Simulation summary

| Compound | Symmetry | Method | Remark | ΔHf [eV per atom] |
|---|---|---|---|---|
| c-Na₃SbS₄ | - | LAK | - | -0.99 |
| Mo₉PtNiCu | #99 | DFT-PBE | doubtful: it includes the strain energy of another functional's geometry | 0.09 |